Computed values

## ordered NaTa0.5Nb0.5O3 (P4/mmm, tetragonal)
WC results
remark: doubtful
hole mass (harmonic mean over directions): 1.618 m_e

## Cr3KO8 (C2/m, monoclinic), +2% uniaxial deformation along [001], cell otherwise fixed
PBE results
remark: doubtful
hole mass (harmonic mean over directions): 2.601 m_e

## CdMnSe2 (Pm, monoclinic), +3% (100) biaxial strain
PBEsol results
remark: doubtful
hole mass (harmonic mean over directions): 0.355 m_e

## ordered Ge0.1Si0.9 (R3m, rhombohedral)
PBE results
hole mass (harmonic mean over directions): 0.207 m_e

## Al5As5GaP (Cm, monoclinic), in the unit cell of InAl5PAs5
LDA results
hole mass (harmonic mean over directions): 0.196 m_e

## O4SiTi (P-3m1, trigonal), under an applied pressure of 8 GPa
GLLB-SC results
hole mass (harmonic mean over directions): 1.480 m_e

## HfPtSe6Zr (R3, rhombohedral)
rev-vdW-DF2 results
hole mass (harmonic mean over directions): 0.299 m_e

## Ga2Ge4O11 (P-1, triclinic), in the unit cell of In2Ge4O11
r2SCAN+D3(BJ) results
remark: doubtful
hole mass (harmonic mean over directions): 3.966 m_e

## NaCl-type BaSe
PBE+D3(BJ) results
hole mass (harmonic mean over directions): 0.464 m_e

## Si2GeO6 (C2), +3.6% biaxial strain in the (001) plane, other dimensions held
PBE results
remark: doubtful
hole mass (harmonic mean over directions): 3.485 m_e

## KCdCl3 (Pm-3m)
optB88-vdW results
remark: doubtful
hole mass (harmonic mean over directions): 0.646 m_e

## Al3GaSb2As2 (Cmm2)
SCAN results
hole mass (harmonic mean over directions): 0.188 m_e

## Ge2Y2Te5 (P-3m1)
rev-vdW-DF2 results
hole mass (harmonic mean over directions): 0.624 m_e

## CO5Sb2 (Imm2, orthorhombic), under an applied pressure of 1.5 GPa
LDA results
hole mass (harmonic mean over directions): 1.246 m_e

## AgCl2Li (Pmn21, orthorhombic)
PBEsol results
hole mass (harmonic mean over directions): 1.650 m_e
shear modulus (Hill average): 4.75 GPa
Young's modulus (Hill average): 13.45 GPa
Poisson's ratio (Hill average): 0.417
longitudinal speed of sound in a polycrystal: 3.130 km/s

## AlLu4NbO10 (Cc, monoclinic)
AM05 results
remark: doubtful
hole mass (harmonic mean over directions): 7.418 m_e

## Ge2SbScTe5 (P3m1, trigonal), -1% (0001) biaxial strain
rev-vdW-DF2 results
hole mass (harmonic mean over directions): 0.128 m_e
energy relative to the unstrained cell: 1.593 meV/atom
mean in-plane stress, positive in tension: -0.854 GPa

## BiLuO3 (P3m1, trigonal)
WC results
hole mass (harmonic mean over directions): 0.555 m_e

## Sc2BiAlO6 (P-6m2)
r2SCAN results
hole mass (harmonic mean over directions): 0.880 m_e

## Al2CS (P3m1, trigonal)
SCAN results
hole mass (harmonic mean over directions): 0.541 m_e

## ordered Ba0.5Sr0.5ZrO3 (I-42m, tetragonal)
LDA results
remark: doubtful
hole mass (harmonic mean over directions): 2.461 m_e

## CaCdF4 (P4/mmm, tetragonal), -0.8% (100) biaxial strain
LDA results
hole mass (harmonic mean over directions): 1.917 m_e
energy relative to the unstrained cell: 0.851 meV/atom
mean in-plane stress, positive in tension: -1.341 GPa

## Ca2ZrTiO6 (Fm-3m)
SCAN results
hole mass (harmonic mean over directions): 1.268 m_e

## Cd2MgO6Sn3 (P4mm, tetragonal), under an applied pressure of 1.5 GPa
r2SCAN results
hole mass (harmonic mean over directions): 0.759 m_e